{"formula": "Hf3As2S3", "sg": "P-62m", "xc": "DFT (PBE)", "formation energy [eV/atom]": -1.1}
{"formula": "Cr6GaPb", "sg": "Pm-3", "xc": "SCAN", "remark": "doubtful: it includes the strain energy of another functional's geometry", "formation energy [eV/atom]": 0.5}
{"formula": "Cr2WMoN4", "sg": "P3m1", "case": "P3m1-type order, 14% pairs of dissimilar atoms", "xc": "DFT (PBE)", "formation energy [eV/atom]": -0.4}
{"formula": "NbTiAlC", "sg": "P-6m2", "xc": "PET-OMAD-S (machine-learned potential)", "formation energy [eV/atom]": -0.7}
{"formula": "PbSiCSn", "sg": "P3m1", "xc": "MACE-MPA-0 (machine-learned potential)", "formation energy [eV/atom]": 0.4}
{"formula": "cubic CoSe2", "sg": "Pa-3", "xc": "DFT-LDA", "remark": "doubtful: it includes the strain energy of another functional's geometry", "formation energy [eV/atom]": -0.4, "measured": "formation enthalpy = -92.5 kJ/mol (298.15 K, from cell measurements at 343 to 431 K, electrochemical cell)"}
{"formula": "Pb6SnS7", "sg": "R-3", "xc": "SevenNet-0 (machine-learned potential)", "formation energy [eV/atom]": -0.5}
{"formula": "Ag2InSn", "sg": "P4/mmm", "xc": "r2SCAN+rVV10", "remark": "doubtful: it includes the strain energy of another functional's geometry", "formation energy [eV/atom]": 0.1}
{"formula": "WSiC2", "sg": "P3m1", "xc": "DFT (PBEsol)", "remark": "doubtful: it includes the strain energy of another functional's geometry", "formation energy [eV/atom]": 0.2}
{"formula": "Sc2SrSnO6", "sg": "R3", "xc": "MACE-MPA-0 (machine-learned potential)", "formation energy [eV/atom]": -3.0}
{"formula": "Sr2ScBiO6", "sg": "C2/c", "xc": "SCAN", "remark": "doubtful: it includes the strain energy of another functional's geometry", "formation energy [eV/atom]": -2.7}
{"formula": "MgB2Cl8", "sg": "P-3m1", "xc": "PBEsol+D3(BJ)", "remark": "doubtful: it includes the strain energy of another functional's geometry", "formation energy [eV/atom]": -1.1}
{"formula": "AgAuS", "sg": "Cmcm", "xc": "DFT (PBEsol)", "formation energy [eV/atom]": 0.1}
{"formula": "FeZnB8", "sg": "C2/m", "xc": "DFT (PBEsol)", "formation energy [eV/atom]": 0.2}
{"formula": "WSi2", "sg": "Fm-3m", "xc": "DFT (PBEsol)", "remark": "doubtful: it includes the strain energy of another functional's geometry", "formation energy [eV/atom]": 0.5, "measured": "WSi2 (I4/mmm): formation enthalpy = -22.4 kcal/mol, or -0.324 eV/atom (298 K)"}
{"formula": "WReS4", "case": "nanosheet", "xc": "DFT (PBE)", "formation energy [eV/atom]": -0.6}
{"formula": "PtSTe", "sg": "P-6m2", "xc": "MACE-MPA-0 (machine-learned potential)", "remark": "doubtful: it includes the strain energy of another functional's geometry", "formation energy [eV/atom]": 0.1}
{"formula": "AgCuSn8", "sg": "C222", "xc": "MACE-MPA-0 (machine-learned potential)", "formation energy [eV/atom]": 0.0}
{"formula": "ZrHfO4", "sg": "Pnc2", "xc": "DFT-LDA", "remark": "doubtful: it includes the strain energy of another functional's geometry", "formation energy [eV/atom]": -3.9}
{"formula": "CaMg3O8", "sg": "R-3", "xc": "DFT-LDA", "formation energy [eV/atom]": -2.1}
{"formula": "Sc4In3N7", "sg": "Cm", "xc": "DFT (PBEsol)", "formation energy [eV/atom]": -1.1}
{"formula": "Hf3ZrN2", "sg": "Imma", "xc": "DFT-LDA", "remark": "doubtful: it includes the strain energy of another functional's geometry", "formation energy [eV/atom]": -1.7}
{"formula": "InGa2AlO6", "sg": "R3", "xc": "DFT (PBEsol)", "formation energy [eV/atom]": -2.1}
{"formula": "LiAsWO6", "sg": "Imma", "xc": "DFT (r2SCAN)", "formation energy [eV/atom]": -1.9}